{"compound": "Ga4Au6Ca", "space_group": "P-6, no. 174", "method": "r2SCAN", "calculated band gap including spin-orbit coupling [eV]": 0.00}
{"compound": "MnCrTaTi", "space_group": "F-43m, no. 216", "method": "r2SCAN", "calculated band gap including spin-orbit coupling [eV]": 0.00}
{"compound": "Y8GeAs3Te4", "space_group": "R-3m", "method": "r2SCAN+rVV10", "calculated band gap including spin-orbit coupling [eV]": 0.00}
{"compound": "BaLaTe4", "space_group": "C2/m", "method": "r2SCAN+rVV10", "calculated band gap including spin-orbit coupling [eV]": 0.00}
{"compound": "TaAuS2", "space_group": "P6_3/mmc, no. 194", "method": "HSE06", "calculated band gap including spin-orbit coupling [eV]": 0.00}
{"compound": "Sc8BiSb2", "space_group": "C2/m", "method": "r2SCAN", "calculated band gap including spin-orbit coupling [eV]": 0.00}
{"compound": "Au6Ca2Ge3", "space_group": "P-62m, no. 189", "method": "r2SCAN", "calculated band gap including spin-orbit coupling [eV]": 0.00}
{"compound": "Ru3TiHf2", "space_group": "P4/mmm, no. 123", "method": "r2SCAN", "calculated band gap including spin-orbit coupling [eV]": 0.00}